According to PW6B95-D3(BJ)//ωB97X-D3(BJ), the gas-phase proton-transfer reaction MoF6 + H2O2 → Mo(OOH)F5 + HF (remark: the same calculation in ωB97M-V missed its lab check on transition metals' reaction enthalpies) has a reaction enthalpy at 298 K of -6.1 kJ/mol.